- TiP-type zirconium monophosphide: r2SCAN room-temperature resistivity 29.7 uOhm cm
- chalcopyrite CdGeAs2 [I-42d]: r²SCAN+rVV10, averaged at 300 K mean hole effective mass mh* 0.17 m0 [observed: hole mass 0.3 m_e (chalcopyrite, 300 K)]